Compound & Symmetry & Theory & Result \\
\hline
CH2O2·HF & Pnma & r2SCAN+rVV10 & nearest-neighbour H–F distance 0.97 Å; nearest-neighbour H–O distance 1.01 Å; nearest-neighbour C–H distance 1.09 Å; nearest-neighbour C–O distance 1.24 Å \\
Li₂TlGaSe₄ (lithium thallium gallium selenide) & I4̄, tetragonal & r2SCAN+rVV10 & VB1–VB2 splitting 0.00 eV \\